TcC4H6S4 (space group C2/m, monoclinic) / r2SCAN + spin-orbit coupling / valence spin splitting 0.00 meV / valence spin splitting coefficient α 0.00 eV Å / conduction spin splitting 0.00 meV / conduction spin splitting coefficient α 0.00 eV Å
CsAuF6 (cesium hexafluoroaurate) (space group R-3, rhombohedral) / r2SCAN + spin-orbit coupling / valence spin splitting 0.00 meV / valence spin splitting coefficient α 0.00 eV Å / conduction spin splitting 0.00 meV / conduction spin splitting coefficient α 0.00 eV Å
sodium nickel protactinium selenide NaNiPaSe3 (space group Cmcm, orthorhombic) / r2SCAN + spin-orbit coupling / valence spin splitting 0.00 meV / valence spin splitting coefficient α 0.00 eV Å / conduction spin splitting 0.00 meV / conduction spin splitting coefficient α 0.00 eV Å
BiSr6Sb2As (space group P21/c, monoclinic) / r2SCAN + spin-orbit coupling / valence spin splitting 0.00 meV / valence spin splitting coefficient α 0.00 eV Å / conduction spin splitting 0.00 meV / conduction spin splitting coefficient α 0.00 eV Å
rubidium sodium gold arsenide Rb3NaAu2As2 (space group Pm, monoclinic) / r2SCAN + spin-orbit coupling / valence spin splitting 4 meV / valence spin splitting coefficient α 0.10 eV Å / conduction spin splitting 16 meV / conduction spin splitting coefficient α 0.60 eV Å
calciotantite (Ta4CaO11) / r2SCAN + spin-orbit coupling / valence spin splitting 2 meV / valence spin splitting coefficient α 0.07 eV Å / conduction spin splitting 94 meV
TlH2F8As (space group C2/m, monoclinic) / r2SCAN + spin-orbit coupling / valence spin splitting 0.00 meV / valence spin splitting coefficient α 0.00 eV Å / conduction spin splitting 0.00 meV / conduction spin splitting coefficient α 0.00 eV Å
lithium protactinium tin telluride Li3PaSn2Te6 (space group C2/m, monoclinic) / r2SCAN + spin-orbit coupling / valence spin splitting 0.00 meV / valence spin splitting coefficient α 0.00 eV Å / conduction spin splitting 0.00 meV / conduction spin splitting coefficient α 0.00 eV Å
potassium thallium titanium oxide KTlTiO3 (space group C2/c, monoclinic) / r2SCAN + spin-orbit coupling / valence spin splitting 0.00 meV / valence spin splitting coefficient α 0.00 eV Å / conduction spin splitting 0.00 meV / conduction spin splitting coefficient α 0.00 eV Å
rubidium calcium mercury fluoride Rb3Ca2HgF9 (space group P-3m1, trigonal) / r2SCAN + spin-orbit coupling / valence spin splitting 0.00 meV / valence spin splitting coefficient α 0.00 eV Å / conduction spin splitting 0.00 meV / conduction spin splitting coefficient α 0.00 eV Å
C14H12Br2HgN2O4 (space group C2/c, monoclinic) / r2SCAN + spin-orbit coupling / valence spin splitting 0.00 meV / valence spin splitting coefficient α 0.00 eV Å / conduction spin splitting 0.00 meV / conduction spin splitting coefficient α 0.00 eV Å
potassium lead sulfide K2PbS2 (space group P21/c, monoclinic) / r2SCAN + spin-orbit coupling / valence spin splitting 0.00 meV / valence spin splitting coefficient α 0.00 eV Å / conduction spin splitting 0.00 meV / conduction spin splitting coefficient α 0.00 eV Å
Fr2SnN6H12 (space group P-3, trigonal) / r2SCAN + spin-orbit coupling / valence spin splitting 0.00 meV / valence spin splitting coefficient α 0.00 eV Å / conduction spin splitting 0.00 meV / conduction spin splitting coefficient α 0.00 eV Å
calcium yttrium tin oxide CaY2SnO6 (space group R3, rhombohedral) / r2SCAN + spin-orbit coupling / valence spin splitting 0.00 meV / conduction spin splitting 0.00 meV
RbGeCl3 (space group P21/m) / r2SCAN + spin-orbit coupling / valence spin splitting 0.00 meV / valence spin splitting coefficient α 0.00 eV Å / conduction spin splitting 0.00 meV / conduction spin splitting coefficient α 0.00 eV Å
YbBPO5 (space group P3221) / r2SCAN + spin-orbit coupling / valence spin splitting 2 meV / conduction spin splitting 0.00 meV